DFT results

Q: What does PBE0-D3(BJ) give for gaseous [BCl2(OH)]2?
A: The distance between the two central atoms is 4.723 Å.